InB3Sb4 (P-4m2, no. 115) / LDA / mean density of states in a window of roughly ±0.2 eV centred on E_F: 0.133 states/eV per atom
Rh2AgGa3 (P4/mmm, no. 123) / r²SCAN / mean density of states in a window of roughly ±0.2 eV centred on E_F: 0.362 states/eV per atom / Drude plasma energy ħω_p averaged over directions: 4.280 eV / basal-plane Drude plasma energy ħω_p: 4.029 eV / intraband plasma energy for polarisation parallel to the c axis: 4.743 eV / product of resistivity and electron mean free path, averaged over directions: 16.56 10⁻¹⁶ Ω m² / in-plane ρ_0 × λ (⊥ c): 18.23 10⁻¹⁶ Ω m²
TiMoAl4 (Amm2, no. 38) / GGA-PBEsol / mean density of states in a window of roughly ±0.2 eV centred on E_F: 0.650 states/eV per atom / modulus of rigidity (Hill average): 58.32 GPa / Young's modulus E in the Hill approximation: 152.6 GPa / Drude plasma energy ħω_p averaged over directions: 3.599 eV / product of resistivity and electron mean free path, averaged over directions: 14.51 10⁻¹⁶ Ω m² / polycrystalline Poisson's ratio ν (Hill average): 0.308
V4Nb (R-3m, no. 166), at 12 GPa / r2SCAN+SOC / mean density of states in a window of roughly ±0.2 eV centred on E_F: 1.514 states/eV per atom
TiVN (P4/mmm, no. 123) / HISS / mean density of states in a window of roughly ±0.2 eV centred on E_F: 0.503 states/eV per atom / mean Fermi speed: 4.244 10⁵ m/s
VFeCoIn (F-43m) / TASK (remark: not the ground state; doubtful) / mean density of states in a window of roughly ±0.2 eV centred on E_F: 0.881 states/eV per atom / mean Fermi speed: 2.564 10⁵ m/s / DOS spin polarization near E_F: -40.31 % / max. atomic spin moment m_s: 2.708 Bohr magnetons
BaCu2Bi2 (P4/nmm, no. 129) / LDA (VWN) (remark: doubtful) / mean density of states in a window of roughly ±0.2 eV centred on E_F: 0.368 states/eV per atom
Mg2ScPd3 (P4/mmm, no. 123) / AM05 / mean density of states in a window of roughly ±0.2 eV centred on E_F: 0.470 states/eV per atom
CaPdNiP2 (I-4m2, no. 119) / r2SCAN+SOC / mean density of states in a window of roughly ±0.2 eV centred on E_F: 0.415 states/eV per atom
delafossite RhPdO2, -3% uniaxial strain along [11-20] / AM05 / mean density of states in a window of roughly ±0.2 eV centred on E_F: 0.190 states/eV per atom / mean Fermi speed: 4.650 10⁵ m/s / strain energy: 4.604 meV atom⁻¹ / uniaxial tensile stress (negative in compression): -4.273 GPa
YIrP2 (I-4m2, no. 119), on the lattice of YNiP2 / LDA / mean density of states in a window of roughly ±0.2 eV centred on E_F: 0.445 states/eV per atom / mean Fermi speed: 4.607 10⁵ m/s
gamma′-TiNi3 / GGA-PBEsol / mean density of states in a window of roughly ±0.2 eV centred on E_F: 0.458 states/eV per atom / mean Fermi speed: 1.988 10⁵ m/s / modulus of rigidity (Hill average): 109.9 GPa / Young's modulus E in the Hill approximation: 281.9 GPa / C11: 325.2 GPa / C12: 162.0 GPa
WSnS2Se2 (P-3m1, no. 164) / LDA / mean density of states in a window of roughly ±0.2 eV centred on E_F: 0.251 states/eV per atom
In3AlN3P (P3m1, no. 156) / GGA-PBEsol / mean density of states in a window of roughly ±0.2 eV centred on E_F: 0.096 states/eV per atom
Ti3SbGa2N2 (P3m1) / LDA / mean density of states in a window of roughly ±0.2 eV centred on E_F: 0.538 states/eV per atom
Co2C (Pnnm, no. 58), -2.25% biaxial strain in the (001) plane / GGA-PBEsol / mean density of states in a window of roughly ±0.2 eV centred on E_F: 0.871 states/eV per atom / strain energy: 13.31 meV atom⁻¹ / average in-plane stress (σ_xx + σ_yy)/2 (tensile > 0): -11.16 GPa
Ni2Al (I4/mmm), on the lattice of Pt2Al / r²SCAN / mean density of states in a window of roughly ±0.2 eV centred on E_F: 0.723 states/eV per atom / mean Fermi speed: 3.820 10⁵ m/s / Drude plasma energy ħω_p averaged over directions: 5.028 eV / basal-plane Drude plasma energy ħω_p: 4.896 eV / intraband plasma energy for polarisation parallel to the c axis: 5.282 eV / product of resistivity and electron mean free path, averaged over directions: 9.499 10⁻¹⁶ Ω m²
Pd2Cu2InSn (I4mm, no. 107), +0.8% biaxial strain in the (110) plane / vdW-DF-cx / mean density of states in a window of roughly ±0.2 eV centred on E_F: 0.395 states/eV per atom
RhPt2Ga2 (P-3m1, no. 164) / GGA-PBEsol / mean density of states in a window of roughly ±0.2 eV centred on E_F: 0.218 states/eV per atom / modulus of rigidity (Hill average): 66.89 GPa / Young's modulus E in the Hill approximation: 179.7 GPa / C11: 285.5 GPa / C12: 145.8 GPa / C13: 141.0 GPa
Au2AgSn2 (P3m1, no. 156) / LAK / mean density of states in a window of roughly ±0.2 eV centred on E_F: 0.325 states/eV per atom
YMoPb (P4/nmm, no. 129) / GGA-PBEsol / mean density of states in a window of roughly ±0.2 eV centred on E_F: 1.032 states/eV per atom
CaLaAgGa (F-43m, no. 216), on the lattice of CaLaCuGa / LDA / mean density of states in a window of roughly ±0.2 eV centred on E_F: 0.633 states/eV per atom / mean Fermi speed: 4.659 10⁵ m/s
Ti5VNiPd (Pmm2, no. 25), +4.5% biaxial strain in the (100) plane / r2SCAN+SOC / mean density of states in a window of roughly ±0.2 eV centred on E_F: 1.098 states/eV per atom / strain energy: 44.38 meV atom⁻¹ / average in-plane stress (σ_xx + σ_yy)/2 (tensile > 0): 9.618 GPa
In3NbTe2 (I4/mmm, no. 139) / r²SCAN / mean density of states in a window of roughly ±0.2 eV centred on E_F: 0.904 states/eV per atom